First-principles data

## MgBe<sub>2</sub>Se<sub>3</sub>(010) surface [Cc], 17.3 Å thick
PET-MAD-S 1.6 (machine-learned potential) results
surface energy: 0.53 J m⁻²

## TaRh<sub>2</sub>Al(110) surface [P4/mmm], 4.1 Å thick
r²SCAN+SOC results
surface energy: 2.48 J m⁻²

## HgZnS2 [Cm], (010) surface, 5.9 Å film
GAM results
remark: doubtful: it includes the strain energy of another functional's geometry
surface energy: 0.31 J m⁻²

## TaIr<sub>5</sub>(010) surface [Cmmm], 11.6 Å thick
r²SCAN+rVV10 results
remark: doubtful: it includes the strain energy of another functional's geometry
surface energy: 3.22 J m⁻²

## Ni<sub>5</sub>As(110) surface [C2/m], 8.1 Å thick
r²SCAN+rVV10 results
surface energy: 2.03 J m⁻²

## Mg<sub>2</sub>ScCu(100) surface [I4/mmm], 11.1 Å thick
WC results
remark: doubtful: it includes the strain energy of another functional's geometry
surface energy: 1.10 J m⁻²

## ordered PbS<sub>0.25</sub>Se<sub>0.5</sub>Te<sub>0.25</sub>(110) surface [P4/mmm], 9.2 Å thick
PBEsol results
surface energy: 0.21 J m⁻²

## BeZn<sub>2</sub>S<sub>3</sub>(010) surface [Imm2], 11.0 Å thick
PET-OMAD-S+D3(BJ) (machine-learned potential) results
surface energy: 0.86 J m⁻²